{"formula": "InGeSe", "sg": "R-3m", "xc": "r²SCAN+rVV10", "lattice thermal conductivity along c at 300 K by the Boltzmann equation in r2SCAN [W/(m K)]": 1.93, "free path beyond which half of the heat is carried at 300 K by the Boltzmann equation in r2SCAN [nm]": 94.8, "share of the heat-carrying phonons' scattering that is by four-phonon collisions at 300 K by the Boltzmann equation in r2SCAN [%]": 12.9, "lattice thermal conductivity in r2SCAN with dispersion forces at 300 K in the best direction [W/(m K)]": 16.3}
{"formula": "carbon dioxide-V", "case": "temperature: 300", "xc": "r2SCAN meta-GGA", "lattice thermal conductivity along c at 300 K by the Boltzmann equation in r2SCAN [W/(m K)]": 132.45}